First-principles data

At the r2SCAN+U level, monoclinic double perovskite Sr2CoWO6 shows a modulus of rigidity of 65 GPa and a Young modulus of 170 GPa.
According to DFT-r2SCAN, Y2ZnSb4 [I-4m2] has a modulus of rigidity of 32 GPa and a Young modulus of 81 GPa.